- reaction Al(N(CH3)2)(dmap)* → Al(N(CH3)2)* + dmap* on Al-terminated Ni2Al3(10-11), dmap: 1-dimethylamino-2-propoxide: harmonic transition-state theory on optB88-vdW//rev-vdW-DF2 (remark: the same calculation in rev-vdW-DF2 missed its lab check on barriers) base-10 logarithm of the forward reaction rate constant in s⁻¹ at 200 °C -7.5, base-10 logarithm of the forward reaction rate constant in s⁻¹ at 300 °C -4.0, base-10 logarithm of the forward reaction rate constant in s⁻¹ at 400 °C -1.5, log10 of the reverse reaction rate per site in s⁻¹ at unit coverages and 300 °C -2.3
- SiH2Cl2 on fluorinated wurtzite ZnO(0001) (5.6 bridging F/nm²), coverage 0.92 per nm², intact: rev-vdW-DF2//r2SCAN+rVV10 (remark: not checked against measurements; the slab has an unscreened polarization field; at best metastable, as a reacted form is lower in r2SCAN+rVV10; a bond of the surface opens) ΔE_ads (negative means binding) -0.88 eV
- missing O atom near the interface of amorphous La2O3 with amorphous SiO2, 3.1 Å into the amorphous La2O3 from interface 1, at a site bonded to 4 La, Fermi level at the VBM of amorphous La2O3, against O2 molecules: HSE06 (remark: one site in one model; not converged with the cell's size; not checked against measurements) formation energy for a defect charge of -2 15.05 eV
- beta-Ga2O3 (C2/m, #12), Mg_Ga–S_O center, charge 0, spin 1/2, on the O site with 3 Ga at a mean 1.91 Å and the Ga site with 6 O at a mean 2.00 Å, about C1 symmetry, nucleus: Mg with 5 O at 1.97 to 2.14 Å and 1 S at 2.55 Å, part of the defect, 2.55 Å from the atom with the most spin: r2SCAN on HSE06 geometries (remark: this charge is never the stable one) ²⁵Mg quadrupolar coupling constant C_Q 6.69 MHz, spin density integrated over the atom's Voronoi cell 0.034 electrons
- 4H-CSi, Cl_C–Ga_Si center, 4H polytype, charge +1, spin 1/2, on the hexagonal site of C and the hexagonal site of Si, about Cs symmetry: r2SCAN on HSE06 geometries total carbon spin population 0.28 electrons, total chlorine spin population 0.02 electrons, total gallium spin population 0.00 electrons, total silicon spin population 0.69 electrons
- Al2Cu (I4/mcm, #140), random distribution of Rh on the Cu sublattice, 11.9 per 100 lattice sites, or 36% of the Cu sites: PBEsol N(E_F) 0.40 states/(eV atom)
- silicon vacancy close to the interface between an Al2O3 overlayer and 4H-SiC(0001), 3.3 Å into the 4H-SiC from interface 1, the Si face, (0001), of 4H-SiC against Al2O3, at a site bonded to 4 C: HSE06 (remark: one site in one model; the defect moves or rebonds away from this site; this method missed its lab check) Fermi contact term of the C-13 hyperfine interaction on the highest-spin-density atom, charge state 0 61.6 MHz
- TiN(111), with a full layer of NH in the places of the next N, etch step *NH + HF(g) → F (on 1 Ti) + *NH-H (HF splitting its H-F bond), 0.93 nm² cell: transition-state theory on r2SCAN+rVV10 (remark: not checked against measurements; a lower path may exist; a surface atom is also pulled from its site) log10 of the reaction rate per free site (s⁻¹) from the gas at 1 Torr and 25 °C -3.5, log10 of the reaction rate per free site (s⁻¹) from the gas at 1 Torr and 250 °C -0.9, log10 of the reaction rate per free site (s⁻¹) from the gas at 1 Torr and 600 °C 0.5, log10 of the first-order rate constant in s⁻¹ for reaction of the adsorbed reactant at 25 °C -1.4, log10 of the first-order rate constant in s⁻¹ for reaction of the adsorbed reactant at 250 °C 4.4, log10 of the first-order rate constant in s⁻¹ for reaction of the adsorbed reactant at 600 °C 7.5
- reaction [ZnBr(H2O)5]⁺ + Br⁻ ⇌ [ZnBr2(H2O)2] + 3 H2O in aqueous solution: LC-ωPBE-D3(BJ)/SMD//B3LYP-D4 with no outer waters (remark: the same calculation in ωB97M-V/SMD missed its lab check; the method's mean absolute error on like measurements is 10.4 log units) lg K for complex formation at 25 °C 11.9
- HfZrO4 (P21), interstitial Li, an ordered alloy: r2SCAN (remark: this charge state isn't settled) net atomic charge of Li from Bader analysis, defect charge state -1 0.86 e
- tetragonal GeO2, Tc_Ge defect, charge -1, spin 1, about D2h symmetry, nucleus: Ge with 6 O at 1.85 to 1.93 Å, 3.42 Å from the atom with the most spin, mean of 4 alike: PBEsol on HSE06 geometries C_Q(⁷³Ge) 10.8 MHz, spin density integrated over the atom's Voronoi cell -0.005 electrons
- Hf0.5Zr0.5O2:Ca (Pca2₁, 6.25% cation-site substitution, 3.12% of O sites vacant for charge balance), (111) film at 0% biaxial strain, one quasi-random Hf15Zr15Ca2O62 cell, uniform polarization reversal through the tetragonal structure: LDA (remark: not checked against measurements; the tetragonal structure is distorted) polarization reversal barrier 40.9 meV per formula unit, ΔE(reversed − initial), same dopant site occupancy 37.2 meV per formula unit, P_s along c (ΔP/2) 45.6 μC/cm²
- interstitial Pb impurity in hydrogenated silicon nitride dielectric (amorphous SiN:H, [H] = 20 at.%), charge +3, Fermi level at mid-gap, mean over cells' lowest sites: r2SCAN+rVV10 on r2SCAN geometries (remark: not checked against measurements; the glass is a bond-switching model; charge or spin leaves the guest in some cells; the guest binds to a flaw of the glass in some cells) heat of solution relative to bulk Pb 4.61 eV, dissolution energy with respect to a free Pb atom 1.51 eV
- hydroxylated rutile SnO2(110) with 4.7 terminal OH and 4.7 bridging OH per nm², reaction O-H* + SnH4 → O-SnH3* + H2 (first ligand exchange), 1.29 nm² cell: rev-vdW-DF2//r2SCAN+rVV10 (remark: not checked against measurements; sensitive to the slab's thickness) E_ads of the unreacted molecule (negative = bound) -0.25 eV, E_rxn (separated products vs. separated reactants) -0.19 eV, E_rxn at the most stable site found (separated products vs. separated reactants) -0.26 eV, reaction energy excluding product desorption (separated reactants to adsorbed products) -0.27 eV, desorption energy of the gaseous product 0.07 eV
- clean (100) surface of germanium with p(2×2) ordering of buckled dimers, Si atom (in C4H13N2Si; bonded to H and 2 N, and to Ge of the surface) of the adsorbed product of the step SiH(NMe2)3 → SiH(NMe2)2* + NMe2*, coverage 0.78 per nm²: PBEsol ΔSCF on r2SCAN+rVV10 geometries (remark: not checked against measurements; the product may have lower forms) Si 2p3/2 binding energy shift referenced to Si bonded to H and 3 N in gaseous SiH(NMe2)3 -0.37 eV
- (110) surface of tantalum carrying 7.3 F per nm² on the terrace, etch step *TaOF2 + *F → TaOF3(g) (the Ta is an adatom, and takes F from the terrace), 1.23 nm² cell: transition-state theory on r2SCAN+rVV10 (remark: not checked against measurements; the products lie above the transition state; the saddle may be that of another motion) lg(k/s⁻¹) for passage over the barrier at 25 °C 1.9, lg(k/s⁻¹) for passage over the barrier at 250 °C 6.6, lg(k/s⁻¹) for passage over the barrier at 600 °C 9.1
- alpha-Al2O3 (R-3c, #167), C_O–Ge_Al center, charge +1, C1 symmetry, atom: the defect's C, with 1 Ge and 3 Al as neighbours: r2SCAN on-site force constant along the stiffest axis (all other atoms fixed) 33.3 eV/Å², on-site force constant along the intermediate principal axis (all other atoms fixed) 14.7 eV/Å², minimum principal value of the onsite force-constant tensor Φ_ii (all other atoms clamped) 7.57 eV/Å²
- non-crystalline InGaZnO4, reaction In-O + H2S → In-SH + H-O of one molecule with one In-O bond, at one 2.19 Å bond picked as typical, with the attacked In bonded to 6 O, and the leaving O to 4 In at angles of 108°, 112° and 139° to the bond: r2SCAN+rVV10 (remark: this method missed its lab check on reaction energies; a learned potential made the glass; other bonds change too; the search is unsure in glasses with a metal; the attacked bond doesn't fully break) change in Gibbs free energy on reaction at 1 bar per gaseous species and 25 °C 2.78 eV, change in Gibbs free energy on reaction at 1 bar per gaseous species and 400 °C 3.45 eV, change in Gibbs free energy on reaction at 1 bar per gaseous species and 900 °C 4.30 eV
- bare W(110), ordered monolayer of the phosphonic acid C18H39O3P (R-PO(OH)2 → RPO3H* + ½ H2, R = octadecyl), 3.54 molecules per nm², 1 per cell: rev-vdW-DF2 no. of gauche bonds in tails 0 per cell, mean number of surface anchoring bonds 2 per molecule, bond length ⟨r(O_mol–W_surf)⟩ 2.15 angstrom
- α-cristobalite SiO2(101) with a surface chlorine density of 4.9 nm⁻², etch step (*O)3SiCl + H2O(g) → (*O)2SiCl(OH) + *OH (H2O breaking the Si-O back bond), 1.63 nm² cell: transition-state theory on HSE06-D3(BJ)//r2SCAN+rVV10 with a ωB97M-V cluster correction (remark: r2SCAN+rVV10 missed its lab check on barriers) log10 of the reaction rate per free site in s⁻¹ from the gas phase at 1 Torr and 25 °C -18.0, log10 of the reaction rate per free site in s⁻¹ from the gas phase at 1 Torr and 250 °C -9.4, log10 of the reaction rate per free site in s⁻¹ from the gas phase at 1 Torr and 600 °C -4.6, base-10 logarithm of the first-order rate constant in s⁻¹ for reaction of the adsorbed reactant at 25 °C -11.2, base-10 logarithm of the first-order rate constant in s⁻¹ for reaction of the adsorbed reactant at 250 °C -1.7
- TeZn, Nb_Zn defect: DD-RSH-CAM shortest Nb–Te separation, defect charge -3 2.53 angstrom, niobium displacement from the lattice site in the -3 charge state 0.94 angstrom
- alpha-OSn (P4/nmm, #129), F_O–H_i center, charge 0, C2 but nearly C2v symmetry, atom: the defect's F, with 2 Sn and 1 H as neighbours: r2SCAN highest single-atom vibrational wavenumber with all other atoms frozen 397 1/cm, Einstein wavenumber along the intermediate principal axis (all other atoms fixed) 202 1/cm, lowest vibrational wavenumber from the single-atom partial Hessian (all other atoms frozen) 142 1/cm
- monoclinic ZrO2 (P21/c), N on O's site, on the O site with 3 Zr neighbours at a mean 2.09 Å, net spin 0 μB at charge +5 and 1 μB at charge +4: HSE06 (remark: it has rearranged away from the named sites; such values missed their lab check) emission FWHM at 0 K for electron capture in charge state +5 0.61 eV
- thermal ALD of TiSi2 on Si/Ti-terminated C54-TiSi2(131) (axes a < b < c) from TiCpCl3, then SiH3CH3, doses: 10 Pa for 2 s then 100 Pa for 10 s, with 5 s purges: a mean-field microkinetic model on rev-vdW-DF2 (worse than guessing on published processes) (remark: this model missed its lab check; the model has no sink for the precursor's carbon, so any that stays limits growth; saturation is unsure, as dense layers rebuild the surface; no growth of TiSi2, with solid C favoured; that may be false, as this functional puts deposition too far uphill) net Si GPC at 400 °C 0.00 atoms/nm², net Ti GPC at 400 °C 0.00 atoms/nm²
- Ag at the symmetric (11-23)[1-100] tilt GB in Ru (hcp), substituting for Ru, 3.63 solute atoms per nm²: r2SCAN + Landauer transport (remark: this method missed its lab check on pure metals' clean boundaries; may not be converged) solute contribution to the specific grain boundary resistance 0.028 fΩ m², specific resistance 0.677 fΩ m², mean electron reflection probability 54.1 %, Landauer–Büttiker conductance per unit area 0.7989 ×10¹⁵ S/m²
- HfN (Fm-3m, #225), isolated [110] nanowire with a diameter of 1.28 nm, made, 36 atoms per repeat, as Hf18N18: r2SCAN (remark: magnetic here, unlike the bulk, perhaps spuriously; another spin state competes) N(E_F) 0.191 states/(eV atom)
- In-Ga-O in the amorphous phase (In:Ga at. ratio 1:2), O atom (bonded to 2 In and 2 Ga at 1.91 to 2.17 Å), defect-free, quenched sample 4: r2SCAN with semicore states (remark: such values missed their lab check; a learned potential made the glass) ¹⁷O NMR quadrupolar coupling parameter C_Q -1.67 MHz
- In-Zn-O in the amorphous phase (In:Zn at. ratio 1:3), O atom (bonded to 4 Zn; to 1 In and 3 Zn without the defect; 3.90 Å from the defect) at interstitial H (charge -1; as a hydroxyl; nearest metals Zn at 2.3 Å, Zn at 2.4 Å, Zn at 2.4 Å, In at 2.7 Å and Zn at 2.8 Å): r2SCAN (remark: such values missed their lab check; a learned potential made the glass; it may ionize in a larger cell; metals trap two of the electrons, and in HSE06 such forms are almost never as stable as charge +1; includes a lasting rearrangement of the glass) ¹⁷O NMR quadrupolar coupling parameter C_Q -1.30 MHz, EFG asymmetry parameter η 0.51
- Si3Ge (P-4m2) with Sb on 0.521% of the Si sites (1.9×10²⁰ cm⁻³), ordered alloy, periodic array of neutral dopants, site beside 2 Si and 2 Ge, at the undoped r2SCAN lattice, site symmetry mm2, no spin-orbit coupling: r2SCAN (remark: the same calculation in HSE06 missed its lab check; another form is close in energy, and other methods may prefer it) calculated bandgap shift upon doping, measured between the host-like band edges -0.012 eV
- MgO, Au_i defect, in the lowest form on its migration path: HSE06 (remark: not checked against measurements) V_rel (q = +1, E_F = VBM) 34.8 Å3, defect relaxation volume in charge state +1 at E_F = E_CBM 45.2 Å3
- AlN, S_N–Ti_Al center, charge +1, spin 1/2, about Cs symmetry: PBEsol on HSE06 geometries total aluminum spin population 0.11 electrons, total nitrogen spin population 0.11 electrons, total sulfur spin population 0.04 electrons, total titanium spin population 0.74 electrons
- layered hexagonal phase of ZnO containing sodium at 8.33% and yttrium at 8.33% of the cation sites, constrained to stay flat, stress-free, one quasi-random Zn40Na4Y4O48 cell: PBEsol (remark: not checked against measurements) cell parameter a 3.479 angstrom, cell length c 4.544 angstrom